| formula | symmetry | system | method | remark | result | measured |
|---|---|---|---|---|---|---|
| CuAu-I ordered InGaAs2 | P-4m2 | +2% uniaxial strain along [001] | DFT (r2SCAN) | - | mean lattice thermal conductivity at 300 K 20.98 W/(m K); lattice thermal conductivity across the c axis at 300 K 21.55 W/(m K); lattice thermal conductivity along the c axis at 300 K 19.84 W/(m K); mean lattice thermal conductivity at 300 K with a single isotope of each element 21.10 W/(m K) | unstrained In0.5Ga0.5As (alloy, F-43m): thermal conductivity = 0.05 W/(cm K), or 5 W/(m K) (polycrystal, lattice part, minimum of the alloy series) |
| Ga2InP3 | #44 | - | PET-OMat-S (machine-learned potential) | - | mean lattice thermal conductivity at 300 K 40.01 W/(m K); mean lattice thermal conductivity at 300 K with a single isotope of each element 41.31 W/(m K) | - |
| CdCN2 | #166 | - | DFT (PBEsol) | - | mean lattice thermal conductivity at 300 K 6.644 W/(m K); mean lattice thermal conductivity at 300 K with a single isotope of each element 6.693 W/(m K); lattice thermal conductivity across the c axis at 300 K 5.709 W/(m K); lattice thermal conductivity along the c axis at 300 K 9.131 W/(m K) | - |
| ZnMg7O8 | #47 | - | PET-MAD-S 1.6 (machine-learned potential) | - | mean lattice thermal conductivity at 300 K 19.45 W/(m K); mean lattice thermal conductivity at 300 K with a single isotope of each element 20.50 W/(m K) | - |
| BaAl2Se4 | Cccm | - | PET-MAD-S 1.6+D3(BJ) (machine-learned potential) | - | mean lattice thermal conductivity at 300 K 2.531 W/(m K); mean lattice thermal conductivity at 300 K with a single isotope of each element 2.586 W/(m K) | - |
| RhLiS2 | #164 | - | DFT (PBEsol) | doubtful: two programs disagree under PBEsol | mean lattice thermal conductivity at 300 K 11.70 W/(m K); lattice thermal conductivity across the c axis at 300 K 16.50 W/(m K); lattice thermal conductivity along the c axis at 300 K 2.097 W/(m K); mean lattice thermal conductivity at 300 K with a single isotope of each element 11.81 W/(m K) | - |
| Ga4PAs3 | Pmm2 | - | PET-OMat-S (machine-learned potential) | - | mean lattice thermal conductivity at 300 K 25.68 W/(m K); mean lattice thermal conductivity at 300 K with a single isotope of each element 26.10 W/(m K) | - |
| ZnMgO2 | #156 | 2 + 2 superlattice | DFT (r2SCAN) | - | mean lattice thermal conductivity at 300 K 34.15 W/(m K); lattice thermal conductivity across the c axis at 300 K 40.94 W/(m K); lattice thermal conductivity along the c axis at 300 K 20.57 W/(m K); mean lattice thermal conductivity at 300 K with a single isotope of each element 36.73 W/(m K) | - |